Computed values

## Ba5O21Si8 [C2/c, monoclinic]
r²SCAN results
remark: has imaginary modes
electronic permittivity: 2.66
refractive index: 1.63
birefringence: 0.023
reflectance below the gap: 0.057
electronic polarisability: 45.4 Å³ per formula unit
highest polar longitudinal frequency: 1201 cm-1

## beryllium cadmium tin phosphide BeCdSn2P4 [I-4, tetragonal]
r²SCAN results
electronic permittivity: 10.3
ionic permittivity: 2.38
refractive index: 3.22
birefringence: 0.009
reflectance below the gap: 0.276
electronic polarisability: 32.6 Å³ per formula unit

## AgMn2InSe4 [I-42m]
HSE06 results
electronic permittivity: 6.07
refractive index: 2.46
birefringence: 0.005
reflectance below the gap: 0.179
electronic polarisability: 31.2 Å³ per formula unit

## Al2S2Te [I41md, tetragonal]
r2SCAN and r2SCAN+rVV10 results
electronic permittivity: 5.20
ionic permittivity: 2.27
refractive index: 2.28
birefringence: 0.051
reflectance below the gap: 0.152
electronic polarisability: 17.5 Å³ per formula unit

## A-type O3Pr2
HSE06 results
electronic permittivity: 4.17
refractive index: 2.04
birefringence: 0.034
reflectance below the gap: 0.117
electronic polarisability: 9.80 Å³ per formula unit

## rhombohedral CaO4U
HSE06 results
electronic permittivity: 4.89
refractive index: 2.21
birefringence: 0.167
reflectance below the gap: 0.142
electronic polarisability: 10.3 Å³ per formula unit

## copper scandium oxide Cu5Sc5O13 [P1, triclinic]
PBEsol+U results
electronic permittivity: 11.9
ionic permittivity: 18.5
refractive index: 3.44
birefringence: 0.851
reflectance below the gap: 0.302
electronic polarisability: 49.6 Å³ per formula unit

## Bi3O3(AsO4) [R3m]
HSE06 results
electronic permittivity: 4.67
refractive index: 2.16
birefringence: 0.098
reflectance below the gap: 0.135
electronic polarisability: 22.4 Å³ per formula unit

## Pd3V2S8 [P-3m1]
r2SCAN and r2SCAN+rVV10 results
electronic permittivity: 8.85
ionic permittivity: 0.45
refractive index: 2.97
birefringence: 0.464
reflectance below the gap: 0.247
electronic polarisability: 49.7 Å³ per formula unit

## Sr3BCNCl2 [Pnma]
HSE06 results
electronic permittivity: 3.77
refractive index: 1.94
birefringence: 0.190
reflectance below the gap: 0.102
electronic polarisability: 19.9 Å³ per formula unit

## half-Heusler FeNbSb
r²SCAN results
electronic permittivity: 22.0
ionic permittivity: 18.8
refractive index: 4.69
birefringence: 0.000
reflectance below the gap: 0.421
electronic polarisability: 10.9 Å³ per formula unit

## iron titanium fluoride FeTiF6 [P-1, triclinic]
r2SCAN+U and HSE06 results
electronic permittivity: 2.51
ionic permittivity: 4.78
refractive index: 1.59
birefringence: 0.067
reflectance below the gap: 0.051
electronic polarisability: 8.62 Å³ per formula unit